DFT results

sapphire (aluminum(III) oxide), aluminum-site lanthanum neighboring aluminum-site calcium, charge -1, atom: Ca with 6 O at 2.05 to 2.35 Å, part of the defect by PBEsol ΔSCF on r2SCAN geometries (remark: such values missed their lab check, which had only other elements) → Ca 2p binding energy minus that of calcium substituting for aluminum in charge state -1 0.14 eV